DFT results

crystal; space group; system; theory; remark; result
monoclinic Fe-Pt-Pd-Ni compound Fe₃Pt₄PdNi₄; Pm, monoclinic; Ni_{Fe}⁰ center (next to 5 Ni and 7 Pt), 24 atoms per supercell, pure elements as reference; PET-OMat-S (machine-learned potential); -; defect formation enthalpy ΔH_f 0.39 eV
tetragonal sodium cadmium indium sulfide (NaCd₂InS₄); I4̄2m, tetragonal; (1 0 0)-oriented surface, thickness t = 9.0 Å; HSE06; -; conduction band minimum below the vacuum level 4.09 eV
Nb4Mo5; I4/mmm; -; r2SCAN; -; D(E) averaged from about 0.4 eV below to about 0.4 eV above E_F 0.620 states/eV per atom
melilite-type Ba₂CuGe₂O₇ (1 0 0); -; thickness t = 4.2 Å; HSE06; -; maximum local spin moment 0.706 Bohr magnetons
SnPbS2; Pmmm; -; HSE06; -; computed energy of the lowest unoccupied state relative to the highest occupied state 0.144 eV
CaMoO3; Pnma; Ta substituting for Mo, 1 in 8; LDA; -; D(E) averaged from about 0.4 eV below to about 0.4 eV above E_F 0.475 states/eV per atom
Sc2O; P-3m1; (11-20) surface, 6.4 Å film; HSE06; doubtful: it includes the strain energy of another functional's geometry; E_surf 1.14 J/m2
orthorhombic lead aluminum tin oxide (PbAl₂SnO₆); Amm2, orthorhombic; -; PBEsol; -; electron effective mass 0.60 m_e
monoclinic Mn-Co-Pt-Ni compound MnCoPt₂Ni₂ (0 0 1); P2/m, monoclinic; thickness t = 12.7 Å; r2SCAN; -; E_vac − E_F 4.85 eV
tetragonal Mg-La-Co compound MgLa₂Co₂; P4/mbm, tetragonal; -; r2SCAN; -; "a 7.392 Å; lattice parameter c 4.081 Å; volumetric mass density 6.256 g/cm³; average nearest-neighbor distance 2.678 Å; closest atom–atom distance 2.190 Å"
Zr2NiGe2; C2/m; (001) surface, 8.5 Å film; r2SCAN; -; E_vac − E_F 3.68 eV
Bi₂Sb₂S₃Se₃; -; S_{Bi}⁰ center (3-fold site) in a sheet, 30-atom simulation cell; HISS; doubtful; ionisation energy 6.43 eV
monoclinic W₃MoGe₂Si₆; C2/m, monoclinic; Al_{Si} center (next to 3 Mo, 5 Si and 2 W), 1 of 18 replaced; OFR2; doubtful: it includes the strain energy of another functional's geometry; substitution energy -0.03 eV
monoclinic vanadium aluminum germanide (V₈AlGe₂); C2/m, monoclinic; (0 0 1)-oriented surface, thickness t = 16.8 Å; r2SCAN+D3(BJ)-ATM; -; computed electronic band gap 0.00 eV
orthorhombic Cs₄Mg₂Cd₂SbAs₃; Fmm2, orthorhombic; -; PBEsol; doubtful; "mean electronic dielectric constant ε_∞ 9.335; direction-averaged n(0) 3.055"
tetragonal rubidium scandium silver fluoride (Rb₂ScAgF₆); I4/mmm, tetragonal; Cl_{F} center, 1 of 18 replaced; PBEsol; -; substitution energy 2.01 eV
strontium iridium oxide (Sr₂IrO₃); -; film with its surfaces parallel to the (100) planes, around 7 Å in thickness, indices relative to the ordered structure's axes; r2SCAN; -; D(E) averaged from about 0.2 eV below to about 0.2 eV above E_F 0.407 states/eV per atom
orthorhombic titanium iron arsenide (Ti₄Fe₂As₃); Amm2, orthorhombic; -; PBEsol; -; mean atomic volume 13.9 Å³ per atom
tetragonal titanium niobium germanide (Ti₂NbGe₂); P4/mbm, tetragonal; -; BEEF-vdW; -; mean atomic volume 16.4 Å³ per atom
tetragonal hafnium nickel phosphide (HfNi₄P₂); P4₂/mnm, tetragonal; (0 0 1)-oriented surface, thickness t = 5.3 Å; r2SCAN; -; D(E) averaged from about 0.2 eV below to about 0.2 eV above E_F 0.843 states/eV per atom
orthorhombic Cu₄MnHgGe₂Te₈; Amm2, orthorhombic; -; r2SCAN; -; "D(E) averaged from about 0.4 eV below to about 0.4 eV above E_F 0.120 states/eV per atom; electron spin polarization in an energy window around E_F -2.93 %; maximum local spin moment 4.347 Bohr magnetons; excess enthalpy over a mechanical mixture of I4̄2m Cu₂HgGeTe₄ and I4̄2m Cu₂MnGeTe₄ 0.525 meV/atom"
BiTlF6; R-3; Pb substituting for Bi, 1 in 4; HSE06; doubtful: it includes the strain energy of another functional's geometry; substitution energy 1.85 eV
rhombohedral MgZnSeTe; R3m, rhombohedral; Sb_{Se} center, 1 of 7 replaced; PET-OMat-S (machine-learned potential); -; substitution energy 2.63 eV
orthorhombic calcium tin telluride (CaSn₂Te₃); Immm, orthorhombic; -; PBEsol; -; electron effective mass 0.12 m_e